Cr1 La1 N4 Zr2 [#11], neutral lanthanum on the zirconium site, relative to the pure elements, supercell of 32 atoms by r2SCAN → defect formation energy 1.69 eV
Al1 Ga1 Se1 Te3 Zn1 [#1] by HSEsol → calculated E_gap 2.08 eV
Ge1 Mg3 Pt12 [#123], cadmium-on-magnesium substitution (site 1 of 2), substituted fraction x = 1/6 by r2SCAN → substitution energy 1.62 eV
PdAu4Ag3 [I4/mmm], (100) surface, 4.0 Å film by r2SCAN → nearest-neighbor distance averaged over all atoms 2.810 Å, vertical distance between the film's topmost and bottommost nuclei 2.510 Å, shortest nearest-neighbor distance 2.771 Å
Cr [Im-3m], (311) surface, 6.4 Å film by PBEsol → electronic DOS in a window of about ±0.2 eV centered on the Fermi energy 1.134 states/eV per atom
Al1 Ru4 Ti3 [#69] by HISS → electronic DOS in a window of about ±0.4 eV centered on the Fermi energy 0.311 states/eV per atom
Ga3 Rh1 Sc4 [#123], (110) facet, 11.6 Å thick by MS0 (remark: doubtful: it includes the strain energy of another functional's geometry) → surface energy σ 1.37 J/m2
Fe13 Ge3 [#221] by r2SCAN → net magnetic moment μ 2.08 Bohr magnetons per atom